First-principles data

- Ni2Si (space group Pnma), Pd migration by the vacancy mechanism, on Ni's site, paired with a vacancy of Ni, axes b < a < c: optB86b-vdW on r2SCAN geometries (remark: not checked against measurements) solute–vacancy binding energy (positive = attractive) 0.10 eV
- molybdenum (211) surface, bare before adsorption, with 8.3 × 10¹⁴ S atoms/cm² adsorbed, removal of one surface atom as Mo(g), 0.97 nm² supercell: rev-vdW-DF2//r2SCAN+rVV10 (remark: not checked against measurements; a rebuilt layer, which a real surface needn't reach; an upper bound; r2SCAN+rVV10's magnetism here may be an artefact) ΔE_removal at the most favorable site found, with any ligands drawn from the surface 7.32 eV
- gaseous Y(OEt)3, name: triethoxoyttrium: G0W0@ωB97X-D3(BJ)//ωB97X-D3(BJ) (remark: not checked against measurements) binding energy of occupied level 7, counted from the highest, with levels of like energy grouped 15.0 eV, binding energy of occupied level 8, counted from the highest, with levels of like energy grouped 15.3 eV, binding energy of occupied level 9, counted from the highest, with levels of like energy grouped 15.6 eV, binding energy of occupied level 10, counted from the highest, with levels of like energy grouped 19.6 eV, binding energy of occupied level 11, counted from the highest, with levels of like energy grouped 19.8 eV, binding energy of occupied level 12, counted from the highest, with levels of like energy grouped 23.4 eV
- beta-Ga2O3 (space group C2/m), Al on Ga's site next to Li on Ga's site, charge +1, spin 3/2, on the Ga site with 4 O at a mean 1.84 Å and the Ga site with 6 O at a mean 2.00 Å, about C1 symmetry, nucleus: O with 3 Ga at 1.85 to 2.00 Å, 4.98 Å from the atom with the most spin: r2SCAN on HSE06 geometries (remark: the ground state is unsure; in a test radical the isotropic part was over 25% off the all-electron value) isotropic ¹⁷O HFCC -14.2 MHz, uniaxial hyperfine constant b of the oxygen-17 nucleus (A∥ = a + 2b) -9.82 MHz
- an extra C atom in amorphous Al60Ti40, mean over cells, without zero-point energy: PBEsol on rescaled r2SCAN geometries (remark: not checked against measurements; a learned potential made the glass) Es at the most stable site per atom (diamond reference) -1.12 eV
- amorphous oxide of In and Zn in the atomic ratio 1:2, In atom (bonded to 5 O and 1 H; to 5 O without the defect; 1.92 Å from the defect) at interstitial H (charge -1; as H on metal; nearest metals Zn at 1.9 Å, In at 1.9 Å, Zn at 1.9 Å, Zn at 3.2 Å and Zn at 3.2 Å): HSE06 on r2SCAN geometries (remark: such values missed their lab check, which had only other elements; a learned potential made the glass; usually not the lowest form at this charge; includes a lasting rearrangement of the glass) ¹¹⁵In nuclear quadrupole coupling constant (C_Q) 297 MHz
- bare Rh(111) slab, N atom (bonded to 3 C and Al) of intact adsorbed AlH3(NMe3), adsorbate coverage of 1.01 per nm²: PBEsol ΔSCF on r2SCAN+rVV10 geometries (remark: its lab check passed, but had no case like this; partly dissociated, with a bond stretched by over 18%; the hole is probably overscreened in this small cell) N 1s binding energy (referenced to the Fermi level, calibrated to one measured line) 402.21 eV
- zinc-blende GaP (space group F-43m), Cu on Ga's site, charge 0, spin 1, about C3v symmetry, nucleus: Ga with 4 P at 2.34 to 2.37 Å, 3.8 Å from the atom with the most spin, mean of 3 alike: PBEsol on HSE06 geometries (remark: sensitive to the k-mesh) integrated spin magnetization in the atom's Voronoi volume 0.011 electrons
- ScF3(100) at its fivefold site, reaction Sc(THF)2* + 3 F* → Sc vacancy + ScF3(THF)2(g) at a top Sc atom (originally bonded to 5 F), 1.62 nm² cell: rev-vdW-DF2//r2SCAN+rVV10 (remark: not checked against measurements; a state may be metastable; includes a rearrangement of the surface; the vacancy's form may be peculiar to r2SCAN+rVV10) desorption energy of the volatile etch product 4.22 eV
- amorphous In-Ga-Zn oxide (In:Ga:Zn = 5:1:3), H atom (neighbours In at 1.95 Å (which has 5 O), In at 2.05 Å (5 O), In at 2.19 Å (5 O); nearest O at 2.69 and 2.87 Å) at an O vacancy holding one H (charge +1; as H on metal; the missing O was bonded to 4 In; nearest metals In at 2.0 Å, In at 2.0 Å, In at 2.3 Å, In at 3.6 Å and In at 3.6 Å): DFT (r2SCAN) (remark: such values missed their lab check, which had only other elements; a learned potential made the glass; the sign means little, as η is near 1) ²H quadrupole coupling C_Q (eQV_zz/h) -0.032 MHz, η (EFG) 0.99
- monoclinic ZrO2 (space group P21/c), C on O's site next to Ca on Zr's site, charge -1, spin 1/2, on the O site with 3 Zr at a mean 2.09 Å, about C1 symmetry, nucleus: Zr with 7 O at 2.05 to 2.27 Å, 3.13 Å from the atom with the most spin: hybrid DFT (HSE06) (remark: the isotropic part is numerically unsure by about 3 MHz; the isotropic part lacks core polarization) a_iso(⁹¹Zr) -16.0 MHz
- Si on Ta's site in amorphous Ta40W35Si25, mean over sites: DFT (r2SCAN) (remark: not checked against measurements; a learned potential made the glass; some hops differ from the host atom's; only 2 sites gave a value; sites were chosen for an easy hop of the host's atom) impurity–vacancy binding energy with a neighboring V_Ta (positive values mean attraction) -0.05 eV, ΔQ relative to Ta self-diffusion (ΔEm − Eb, vacancy mechanism, Eb > 0 for attraction) -0.70 eV
- zinc-blende cadmium telluride (space group F-43m), H_i-H_i, charge 0, D2d symmetry, local vibrational mode: the 2nd highest of 5, mainly a rattling of the whole H2 molecule, 2-fold degenerate: DFT (r2SCAN) harmonic frequency 480 cm⁻¹, ω_harm (64-site cell, 1 k-point) 491 cm⁻¹, wavenumber ν̃ in the harmonic approximation for ²H on both H sites of the defect 341 cm⁻¹
- aqueous-phase Ge–Ge cleavage reaction of Ge(OH)2F-GeH3 (a cluster model for Ge) with F⁻, 3 additional explicit H₂O, etchant at 1 mol L⁻¹, alternative pathway (associative) rather than the lowest found: LC-ωPBE-D3(BJ)/SMD//B3LYP-D4 (remark: this method missed its lab check; ωB97M-V's barriers for Ge and SiGe are far above those from measured etch rates) ΔG‡ at 25 °C (maximum rise in G from the reactants or any prior minimum) 162.9 kJ/mol
- 4H-SiC (space group P63mc), N on C's site next to O on C's site, on the hexagonal site of C and the hexagonal site of C, net spin 0 μB at charge +3 and 1 μB at charge +2: DD-r2SCAN + one-dimensional multiphonon theory with HSE06 coupling (remark: the pair isn't bound at some charges; one vibration describes it poorly; the repulsion is overstated; such values missed their lab check badly, and real capture can be far faster) σp (direct multiphonon, 300 K, q = +2) 7.5e-22 cm²
- a Ru vacancy in a stack of amorphous Al2O3 between Ru(0001) electrodes, 4.2 Å inside the electrode from interface 1, at a site bonded to 12 Ru, 10.5×10¹³ per cm²: hybrid DFT (HSE06) (remark: one site in one model; run without spin; a hybrid's energy for a metal is a doubtful reference; not checked against measurements) E_f(EF = EF,electrode) relative to hcp Ru 3.06 eV